{"formula": "amorphous Nb0.6Dy0.4O2.1 on a 4H-SiC substrate", "xc": "r2SCAN with hybrid band edges", "remark": "a learned potential made the glass; this method failed a lab check: barrier for electrons; 4f levels left out", "conduction band step from 4H-SiC to Nb0.6Dy0.4O2.1 [eV]": -0.291}
{"formula": "amorphous Sr0.6P0.4O1.6 on GaN", "xc": "r2SCAN with hybrid band edges", "remark": "a learned potential made the glass; this method failed a lab check: barrier for electrons", "conduction band step from GaN to Sr0.6P0.4O1.6 [eV]": 2.51}
{"formula": "monolayer α-In2Se3 (octahedral In down) on a VN(100) electrode", "xc": "r2SCAN+rVV10 with HSE06 band edges", "remark": "this method failed a lab check: a barrier's change between two contacts, against spectra", "Schottky barrier height for electrons [eV]": -0.541, "Schottky barrier height for holes [eV]": 2.08}
{"formula": "P4/nmm Ta2Se(001) on P2/c NiWO4(010)", "xc": "r2SCAN+rVV10 with HSE06 band edges", "remark": "this method failed a lab check: a barrier's change between two metals on one substrate", "Schottky barrier height for electrons [eV]": 1.04, "Schottky barrier height for holes [eV]": 2.85}
{"formula": "Eu on BAs(110)", "xc": "r2SCAN with HSE06 band edges", "remark": "this method failed a lab check: a barrier's change between two contacts on one III–V crystal; this method failed a lab check: a barrier's change between two nitrides or other such compounds on Si or Ge", "Schottky barrier height for electrons [eV]": 1.38, "Schottky barrier height for holes [eV]": 0.379}
{"formula": "Fddd TiSi2(001) on P63mc CdS(0001)A", "xc": "r2SCAN+rVV10 with HSE06 band edges", "remark": "this method failed a lab check: a barrier's change between two metals on one substrate", "Schottky barrier height for electrons [eV]": 0.252, "Schottky barrier height for holes [eV]": 1.94}
{"formula": "orthorhombic Cu2SnTe3(010)/orthorhombic CaSO4(100) interface", "xc": "r2SCAN+rVV10 with HSE06 band edges", "remark": "this method failed a lab check: a barrier's change between two metals on one substrate", "Schottky barrier height for electrons [eV]": 3.95, "Schottky barrier height for holes [eV]": 4.27}
{"formula": "amorphous PrYO3 on a 4H-SiC substrate", "xc": "r2SCAN with hybrid band edges", "remark": "a learned potential made the glass; this method failed a lab check: barrier for electrons; 4f levels left out", "conduction band step from 4H-SiC to PrYO3 [eV]": 0.0820}
{"formula": "orthorhombic Ti3B4(001)/cubic YNiBi(110) interface", "xc": "r2SCAN+rVV10 with HSE06 band edges", "remark": "this method failed a lab check: a barrier's change between two metals on one substrate", "Schottky barrier height for electrons [eV]": 0.223, "Schottky barrier height for holes [eV]": -0.00390}
{"formula": "hexagonal Zr(10-11)/monoclinic Ga4GeO8(20-1) interface, fit 2", "xc": "r2SCAN+rVV10 with HSE06 band edges", "remark": "this method failed a lab check: a barrier's change between two metals on one substrate", "Schottky barrier height for electrons [eV]": 0.520, "Schottky barrier height for holes [eV]": 3.73}
{"formula": "Ba/ZnTe(001) contact", "xc": "r2SCAN with HSE06 band edges", "remark": "this method failed a lab check: a barrier's change between two contacts on one III–V crystal; this method failed a lab check: a barrier's change between two nitrides or other such compounds on Si or Ge", "Schottky barrier height for electrons [eV]": 0.406, "Schottky barrier height for holes [eV]": 1.55}
{"formula": "orthorhombic NiSi(001)/hexagonal Na3P(0001) interface", "xc": "r2SCAN+rVV10 with HSE06 band edges", "remark": "this method failed a lab check: a barrier's change between two metals on one substrate", "Schottky barrier height for electrons [eV]": -0.163, "Schottky barrier height for holes [eV]": 1.32}
{"formula": "fcc Al(100)/cubic SrZrO3(100) interface, fit 3", "xc": "r2SCAN+rVV10 with HSE06 band edges", "remark": "this method failed a lab check: a barrier's change between two metals on one substrate", "Schottky barrier height for electrons [eV]": 0.177, "Schottky barrier height for holes [eV]": 4.67}
{"formula": "monolayer MoTe2 on a Ti3C2Cl2 electrode", "xc": "r2SCAN+rVV10 with HSE06 band edges", "remark": "this method failed a lab check: a barrier's change between two contacts, against spectra", "Schottky barrier height for electrons [eV]": 0.881, "Schottky barrier height for holes [eV]": 0.495}
{"formula": "bcc W(110)/tetragonal ZrO2(100) interface", "xc": "r2SCAN+rVV10 with HSE06 band edges", "remark": "this method failed a lab check: a barrier's change between two metals on one substrate", "Schottky barrier height for electrons [eV]": 1.31, "Schottky barrier height for holes [eV]": 4.38}
{"formula": "cubic LuS(100)/SiC(100) (F-43m) interface", "xc": "r2SCAN+rVV10 with HSE06 band edges", "remark": "this method failed a lab check: a barrier's change between two metals on one substrate", "Schottky barrier height for electrons [eV]": 0.768, "Schottky barrier height for holes [eV]": 1.46}